First-principles data

## reaction AlCpCl* → AlCl* + (Cp)* on D023-ZrAl3(110)
non-spin-polarized r2SCAN+rVV10//rev-vdW-DF2 in VASP results
remark: the same calculation in rev-vdW-DF2 missed its lab check; these minima needn't be the lowest
intrinsic forward barrier from the minimum immediately before the transition state: 0.321 eV
transition-state energy relative to the local minimum just after it on the reaction path: 0.104 eV

## otherwise H-covered AlN(0001), reaction OH* + H* → O* + H2(g) (elimination from an adsorbed fragment; the group's H leaves with the other site's H, and its O atom bonds to that site) at two neighbouring top atoms (Al-OH and Al-H), H on three top atoms in four, 1.00 nm² cell
ωB97M-V//r2SCAN+rVV10 results
remark: not checked against measurements; the surface rearranged as it relaxed
energy required to desorb the gaseous product: 0.18 eV

## gas-phase formation of SiF2(OH)2 and HF from SiF3OH and H2O by protonolysis
transition-state theory with Eckart tunneling on r2SCAN-D4//ωB97X-D3(BJ) results
remark: the same calculation in ωB97M-V missed its lab check on rates
log10 k at 100 °C (high-pressure limit, k in cm³ molecule⁻¹ s⁻¹): -25.8
log10 k at 200 °C (high-pressure limit, k in cm³ molecule⁻¹ s⁻¹): -23.4
log10 k at 300 °C (high-pressure limit, k in cm³ molecule⁻¹ s⁻¹): -21.7
log10 k at 400 °C (high-pressure limit, k in cm³ molecule⁻¹ s⁻¹): -20.5

## BH3* → BH2* + H* on Ir(111) precovered with 1.9 hfac nm⁻², 1.61 nm² cell, hfac: hexafluoroacetylacetonate
rev-vdW-DF2 results
remark: this method missed its lab check on clean surfaces' barriers; no saddle was found on the path; the clean surface's cell may differ in width; the clean surface's value is doubtful
highest energy along the proposed pathway minus the clean-surface value, both relative to the gas phase: 0.27 eV